Computed values

| formula | symmetry | system | functional | density of states within about 0.2 eV of the Fermi energy [states/eV per atom] |
|---|---|---|---|---|
| ordered W0.8Mo0.2 (0001) | R-3m | 13.7 Å thick film | PW91 | 0.574 |
| Mo | - | (110) film, about 9 Å thick, with Ti for the outermost Mo | LDA | 1.568 |